DFT results

Bi2CuMnO6 in C2
functional: r2SCAN+U
effective density of valence states at 300 K: 1.4e+20 per cm³
distance to the next valence band of its spin: 0.09 eV
distance to the valence top of the other spin: 0.02 eV

Ca2Cu4AlSi3 in P-4m2
functional: r²SCAN
plasma frequency: 5.77 eV
rms Fermi velocity: 7.71 ×10⁵ m/s
resistivity times mean free path: 11.7 ×10⁻¹⁶ Ω m²
lowest plasma frequency: 5.64 eV
highest plasma frequency: 5.83 eV
resistivity times mean free path along best axis: 10.9 ×10⁻¹⁶ Ω m²